compound & space group & system & method & Debye temperature from elastic constants [K] \\
\hline
monoclinic AlGa$_3$InSb$_5$ & Cm & - & PET-MAD-S 1.6 (machine-learned potential) & 234.6 \\
tetragonal Ni$_2$RuAgC & P4/mmm & on the lattice of MgRuNi2C & DFT (PBEsol) & 467.3 \\